With r2SCAN shifted to the HSE06 gap, we obtain for cubic Be4PuH12 in Im-3 a threshold energy for direct absorption of 10 per micrometer of 4.18 eV, an α_dir(589 nm) of 0.00 per μm and a limiting efficiency of a 0.5-micrometre-thick solar cell based on the direct absorption spectrum of 0.9 %.